| Formula | Space group | Theory | Onset of direct absorption at 1 per μm [eV] | Calculated onset above band gap [eV] | Onset of direct absorption at 10 per μm [eV] | Direct absorption at 589 nm [per μm] | Efficiency of an ideal solar cell 0.5 μm thick by direct absorption [%] |
|---|---|---|---|---|---|---|---|
| C10H6Br6HgN2 | C2/m | r2SCAN+rVV10 shifted to the HSE06 gap | 3.90 | 0.33 | 4.55 | 0.00 | 0.1 |
| tetragonal Br7Cs2Mg2Tl | I4/mmm, tetragonal | r2SCAN+rVV10 shifted to the HSE06 gap | 4.99 | 0.49 | 5.44 | 0.00 | 0.0 |
| monoclinic BiCa2O6Sc | P21/c, monoclinic | r2SCAN shifted to the HSE06 gap | 4.16 | 0.43 | 4.31 | 0.00 | 0.0 |
| LiLuOSe | P4/nmm | r2SCAN shifted to the HSE06 gap | 4.17 | 0.80 | 4.35 | 0.00 | 0.0 |
| triclinic F6Fe4O | P-1, triclinic | r2SCAN+U shifted to the HSE06 gap | 4.18 | 1.08 | 5.43 | 0.00 | 0.2 |
| monoclinic AsBr6NaRb2 | P21/c, monoclinic | r2SCAN+rVV10 shifted to the HSE06 gap | 3.64 | 0.21 | 3.72 | 0.00 | 0.7 |
| orthorhombic Br7Mg2Rb3 | Cmmm, orthorhombic | r2SCAN+rVV10 shifted to the HSE06 gap | 4.82 | 0.33 | 6.04 | 0.00 | 0.0 |
| SrAgCrF6 | P21/c | r2SCAN+U shifted to the HSE06 gap | 5.38 | 0.31 | 6.52 | 0.00 | 0.0 |
| tetragonal Ca2MnO3 | I4/mmm, tetragonal | r2SCAN+U shifted to the HSE06 gap | 4.64 | 0.72 | 5.14 | 0.00 | 0.0 |
| rhombohedral CeI6K2Rb | R3, rhombohedral | r2SCAN+U shifted to the HSE06 gap | 5.12 | 0.68 | 5.91 | 0.00 | 0.0 |
| monoclinic C10H14NO5P | P21, monoclinic | r2SCAN+rVV10 shifted to the HSE06 gap | 5.16 | 0.53 | 5.52 | 0.00 | 0.0 |
| monoclinic LiO6Si2V | C2/c, monoclinic | r2SCAN+U shifted to the HSE06 gap | 3.56 | 0.13 | 5.64 | 0.00 | 0.5 |